formula, symmetry, case, functional, result
triclinic lead manganese oxide (PbMn2O5), P-1, -, r2SCAN+U+rVV10, max. atomic moment 2.59 μ_B; saturation magnetisation μ_0M_s 0.00 T; energy gain of the FM state over the most stable alternative spin configuration -2 meV per magnetic atom
tetragonal ordered Mg0.5Cd0.5S, P4_12_12, (302) facet, r2SCAN+rVV10, γ_surf 0.6 J m-2